Simulation summary

| compound | space group | system | method | remark | result |
|---|---|---|---|---|---|
| H/Si(100)-(2×1) at one H per dimer atom | - | reaction Si-H* + Si3H8 → Si-SiH2(SiH3)* + SiH4, 1.18 nm² surface unit cell | r2SCAN+rVV10 | this method missed its lab check on barriers | ΔE‡ (from the adsorbed state) 2.22 eV; ETS − E(separated reactants) 1.79 eV |
| silica | P3_121 | alpha-quartz, compressed in the [10-10] direction with the remaining stresses relaxed to zero | RPBE | - | true stress in compression at 24% strain 23.1 GPa; true stress in compression at 25% strain 22.5 GPa; true stress in compression at 26% strain 21.6 GPa |
| amorphous Al2O3 with 7.2 OH per nm² | - | reaction [C2H3O2]* + AlMe3 → Me* + [C2H3O2]AlMe2* (AlMe3 = trimethylaluminium) at a full inhibitor layer of acetic acid (bound by AcOH + OH* → C2H3O2* + H2O; 5.4 per nm²), 1.11 nm² cell | rev-vdW-DF2//r2SCAN+rVV10 | not checked against measurements; from a constrained structure, not a true saddle; one patch of a glass that a learned potential made; the reference layer relaxed to a lower form; the slab has a lower form | ETS − E(separated reactants) 1.00 eV; ΔE‡ (from the adsorbed state) 2.13 eV |
| clean (110)-oriented NiAl surface | - | surface Al atom (bonded to 6 Ni and 2 Al, and to N of the adsorbate; 0.3 Å above the adsorbate-free surface's top heavy atom; one of 2 alike) beside intact adsorbed Al(NMe2)3, coverage = 1.08/nm2 | RPBE ΔSCF on r2SCAN+rVV10 geometries | its lab check passed, but had no case like this | Al 2p3/2 chemical shift referenced to the substrate's own Al 2p3/2 line 0.28 eV |
| Ir2 cluster on Ru(0001) | - | unreacted with the surface | RPBE | the same calculation in r2SCAN+rVV10 missed its lab check | energy of the heaped or upright form less the flat-lying form 2.45 eV |
| amorphous HfO2 with 6.7 OH per 100 Å² of surface | - | reaction [C5H7O2]* + Ru(tmm)(CO)3 → [C5H7O2]Ru(tmm)(CO)2* + CO (Ru(tmm)(CO)3 = tricarbonyl(trimethylenemethane)ruthenium) at a full inhibitor layer of acetylacetone (enol) (bound by Hacac + OH* → C5H7O2* + H2O; 3.3 per nm²), less one molecule per cell,, lateral cell area 1.19 nm², under 10 Pa of gas | transition-state theory on rev-vdW-DF2//r2SCAN+rVV10 | not checked against measurements; an unconfirmed saddle; one patch of a glass that a learned potential made; with estimated vibrations | base-10 logarithm of the per-site net rate in s⁻¹ at 150 °C, assuming no competing reactions -23.6; base-10 logarithm of the per-site net rate in s⁻¹ at 250 °C, assuming no competing reactions -19.2; base-10 logarithm of the per-site net rate in s⁻¹ at 350 °C, assuming no competing reactions -16.2 |
| O vacancy capturing one H in amorphous In-Zn-O (In:Zn = 1:5) | - | charge state -1, H–Zn bond lengths 1.61, 1.68 and 2.13 Å, nearest H–O distance 2.50 Å | DFT-r2SCAN | a learned potential made the glass; this method's wavenumbers just missed their lab check | highest-frequency H vibrational mode (harmonic) 1854 cm⁻¹; Bader charge on H -0.45 e |
| lone rhodium adatom at a B step on Rh(111) whose edge has copper in every second site | - | - | transition-state theory on r2SCAN+rVV10 with PBEsol's prefactor | this method missed its lab check on barriers; the adatom is metastable, as it's lower once it enters or rearranges the surface; the slab's magnetism may be an artefact; the added element's arrangement is assumed; the prefactor is assumed, and may be tenfold off; only a scale, as the barrier is under 3 kT | exchange rate per path for step descent at 100 °C 1.8e+11 s⁻¹; exchange rate per path for step descent at 250 °C 3.7e+11 s⁻¹; exchange rate per path for step descent at 400 °C 5.5e+11 s⁻¹ |
| gas-phase dissociative electron attachment e⁻ + Rh(EtCp)(C2H4) → Rh(C2H4) + EtCp⁻ | - | - | r2SCAN-D4//ωB97X-D3(BJ) | not checked against measurements | 0 K thermochemical limit for the reaction 1.72 eV |
| dimerized Si0.5Ge0.5(100)-(2×1) with all dimer atoms singly capped by chlorine | - | etch step (*Ge)SiCl3 → *GeCl + SiCl2(g) (SiCl2 leaving; once the site has reacted with 2 Cl2), at the Si that starts bonded to Cl at 2.07, Cl at 2.07, Cl at 2.08, Cl at 2.69 and Ge at 2.55 Å, whose 2.07 Å bond breaks, whose 2.55 Å bond breaks, 1.22 nm² cell | r2SCAN+rVV10 | includes the strain of a crowded layer; may include the relief of strain in an etched pit; one random arrangement of the alloy; other bonds change too | Δμ⊥ per cell (outward positive, post-step minus pre-step surface, any gas product gone) 0.00 e Å |
| amorphous In-Zn-O with In:Zn = 1:2 | - | Zn atom (bonded to 4 O; 3.50 Å from the defect) at an O vacancy holding two H (charge +2; as one H on metal and a hydroxyl; the missing O was bonded to 2 In and 2 Zn; nearest metals Zn at 1.9 Å, In at 2.0 Å, In at 2.3 Å, Zn at 3.0 Å and Zn at 3.5 Å) | DFT-r2SCAN | such values missed their lab check; a learned potential made the glass | ⁶⁷Zn C_Q 28.7 MHz; electric-field-gradient (EFG) asymmetry η 0.67 |
| Pd2Ta | Immm | r²SCAN geometry, a < b < c setting | r2SCAN + spin-orbit coupling | - | ρ₀λ product along a (constant mean free path approximation) 7.32 ×10⁻¹⁶ Ω m²; ρ₀λ product along b (constant mean free path approximation) 8.15 ×10⁻¹⁶ Ω m²; ρ₀λ product along c (constant mean free path approximation) 20.6 ×10⁻¹⁶ Ω m²; ρλ product (constant mean free path, from the direction-averaged conductivity) 9.75 ×10⁻¹⁶ Ω m² |
| organosilicate glass (SiCOH) with CH2 as a quarter of its bridges (modelled as Si32C16O48H32) | - | reaction Si-C + H2 → Si-H + H-C of one molecule with one Si-C bond, at one 1.88 Å bond picked for a low transition state, with the attacked Si bonded to 1 O and 3 C, and the leaving C to 2 H and 2 Si at angles of 107°, 108° and 117° to the bond, with the molecule beside it, before it reacts | r2SCAN+rVV10 | the glass is a bond-switching model | leaving-group distance d(Si–C_lg) at the attacked Si 1.88 angstrom; d(Si–H) between the attacked atom and the attacking atom from the molecule 3.61 angstrom; internuclear distance r between the attacking and transferred H atoms of the molecule 0.74 angstrom; C···H distance (leaving atom to transferred atom) 3.97 angstrom |
| a-InGaZnO4 at a low density of 5.24 g/cm³ | - | In atom (neighbours O at 2.04, 2.08, 2.09, 2.31, 2.41 and 2.44 Å; nearest metal Zn at 2.83 Å), quenched, defect-free, sample ID 4 | r2SCAN ΔSCF | not checked against measurements; a learned potential made the glass | In 3d core-level binding energy shift relative to the In average in the defect-free film -0.26 eV |
| vacant O site near the boundary between non-crystalline HfO2 and non-crystalline InGaZn4O7 | - | site in the amorphous InGaZn4O7 film, 4.0 Å off interface 1, bonds to 1 indium and 3 zinc | DFT-r2SCAN | one site in one model; shallow levels aren't counted; a nearby site is lower; a lower state of another sort isn't counted; a lower structure may be missing | charge state stable throughout the band gap of amorphous InGaZn4O7 2 e |
| AlMe2Cl adsorbed on AlN(10-10), with one F on each top Al and one H on each top N | - | undissociated, 1.08 molecules/nm² | r2SCAN+rVV10 | - | min. d(Al–F), adsorbate Al to surface F 1.94 angstrom; length of the shortest N-H···Cl H-bond, measured from the surface H atom to the acceptor 2.46 angstrom; largest change in Al–Cl bond distance upon adsorption 0.073 angstrom; largest change in Al–C bond distance upon adsorption 0.015 angstrom |
| a free-standing (110) film of 6 cation layers cut from tetragonal (P42/nmc) Hf0.5Zr0.5O2 | - | indexed on a 3.6 × 3.6 × 5.2 Å cell, Hf and Zr in alternate planes, at +3% biaxial strain, bare, held to its symmetry | HSE06 on r2SCAN+rVV10 geometries | not checked against measurements; keeps its phase only while its symmetry is held; the k-mesh can miss a band edge | bulk-referenced electron affinity (average of the two surfaces) 2.81 eV |
| a free-standing (111) film of 5 cation layers cut from polar orthorhombic (Pca21) ZrO2 | - | polar axis c, with 1 HCl taken up on each face per 46 Å² cell | r2SCAN+rVV10 | not checked against measurements; it may have no barrier to the lower form; sensitive to the arrangement of H; only metastable; the k-mesh can miss a band edge | χ (bulk CBM, P⁺ surface) 2.05 eV; E_vac − E_CBM(bulk) at the negative polar face 4.56 eV |
| amorphous indium gallium zinc oxide with an atomic ratio of In:Ga:Zn = 2:1:2 | - | O atom (of a hydroxyl; neighbours Zn at 1.92 Å (which has 4 O), In at 2.18 Å (5 O); H at 0.990 Å; 0.99 Å from the defect) at interstitial H (charge +1; as a hydroxyl; nearest metals Zn at 2.4 Å, In at 2.5 Å, Ga at 2.5 Å, Ga at 2.5 Å and Zn at 2.6 Å) | HSE06 ΔSCF on r2SCAN geometries | a learned potential made the glass; without the cell's charged background, about 0.2 eV higher per unit of positive charge | O 1s core-level binding energy shift relative to the O average in the defect-free film 1.59 eV |
| amorphous In-Ga-O with In:Ga = 1:5 | - | In atom (neighbours O at 2.06, 2.15, 2.18 and 2.24 Å; nearest metal Ga at 3.04 Å; 3.74 Å from the defect) with the most spin in its sphere at an O vacancy holding one H (charge 0; as H on metal; the missing O was bonded to 3 Ga; nearest metals Ga at 1.8 Å, Ga at 2.1 Å, Ga at 2.3 Å, Ga at 3.2 Å and Ga at 3.3 Å) | DFT-r2SCAN | not checked against measurements; a learned potential made the glass; it may ionize in a larger cell; this method's Ga and In couplings were 30 to 70% too small in two measured radicals; the isotropic part lacks core polarization; this form is never the stable one in HSE06 | isotropic part of the ¹¹⁵In hyperfine tensor 2867 MHz; weakest principal hyperfine coupling to the indium-115 nucleus 2801 MHz; middle eigenvalue of the In-115 hyperfine matrix (ordered by magnitude) 2812 MHz; principal hyperfine parameter Aii of ¹¹⁵In (largest in magnitude) 2987 MHz |
| breakdown of AlH(CH3)Cl already adsorbed on Al/Rh-terminated RhAl(110) into AlHCl* and CH3* | - | - | RPBE//rev-vdW-DF2 | - | transition-state energy relative to the adsorbed reactant 0.74 eV; Ea,app (from the gas-phase reactant) -1.14 eV |
| an isolated pair of neutral Tc and Pd atoms | - | lowest electronic state found, relative to the separate atoms | scalar-relativistic LDA | not checked against measurements | pair potential V(r) at r = 0.3 Å 11530.6 eV; pair potential V(r) at r = 0.35 Å 7925.7 eV; pair potential V(r) at r = 0.4 Å 5451.8 eV; pair potential V(r) at r = 0.45 Å 3861.0 eV; pair potential V(r) at r = 0.5 Å 2829.3 eV; pair potential V(r) at r = 0.6 Å 1614.5 eV |
| MoOF4···Si(NH2)(OSiH3)3 reactant complex on the gas-phase pathway to MoO(NH2)F3 + SiF(OSiH3)3 | - | singlet; second reactant: a molecular model of an amino group on oxide; surface modeled: silicon oxynitride | PBE0-D3(BJ)//ωB97X-D3(BJ) | not checked against measurements | enthalpy relative to the separated reactants at 298 K -85.4 kJ mol⁻¹ |
| gaseous FeI(CO)2 | - | name: dicarbonyliodoiron | ωB97X-D3(BJ) | - | E_ZPE 0.419 eV; minimum harmonic frequency ω_min 40 cm⁻¹; maximum harmonic wavenumber ν̃_max 2218 cm⁻¹ |